Calculated properties

triclinic Ru2TaNbC3 (space group P-1)
functional: HSEsol
remark: doubtful: it includes the strain energy of another functional's geometry
energy of mixing from Ru2Ta2C3 and Ru2Nb2C3 in the C2/m structure: -0.820 meV/atom